Simulation summary

compound  symmetry  case  theory  remark  result
gaseous LuMe  -  name: methyllutetium  ωB97M-V without VV10//ωB97X-D3(BJ)  -  magnitude of the dipole moment 1.31 D
ZnGaInO4  P2/m, #10  Fe at the Ga position, Ga and Zn ordered in rows, charge 0, spin 5/2, about Cs symmetry, nucleus: O with 1 Ga at 1.87 Å, 2 Zn at 1.98 Å and 1 Fe at 2.17 Å, 2.17 Å from the atom with the most spin  r2SCAN on HSE06 geometries  in a test radical the isotropic part was over 25% off the all-electron value  ¹⁷O hyperfine coupling (Axx + Ayy + Azz)/3 -8.37 MHz; oxygen-17 anisotropic hyperfine constant b, defined by A∥ = a + 2b -2.90 MHz